Simulation summary

At the PBEsol on HSE06 geometries level, Cr(Zr) in m-ZrO2 (charge +1, spin 1/2, about C1 symmetry, nucleus: Zr with 7 O at 2.06 to 2.31 Å, 3.33 Å from the atom with the most spin) (remark: hardly checked against measurements for such a metal; the isotropic part is numerically unsure by about 3 MHz; the isotropic part lacks core polarization) shows an isotropic ⁹¹Zr hyperfine coupling a of -11.4 MHz.